According to r²SCAN, CsRbCaI4 in I4mm has an effective mass of electrons of 0.62 m0.